r2SCAN+rVV10 predicts that bismuthinite (Bi2S3) (Pnma) has an electronic permittivity of 11.9. As measured, it has an electronic permittivity of 10.9 (orthorhombic).
DFT-PBE gives ErFeO3 (Pnma) an electronic permittivity of 11.9.